First-principles data

hydroxylated α-Al2O3(1-102), with 4.1 terminal OH and 4.1 bridging OH per nm², after adsorbing 1.6 HF per nm² (1.22 nm² supercell) was studied in r²SCAN+rVV10 (remark: from a provisional projection; the starting surface has a lower form), where its mean F-Al ICOHP (added F bonded to 1 Al) equals -6.55 eV and its mean F-Al bond order ICOBI (added F bonded to 1 Al) equals 0.47.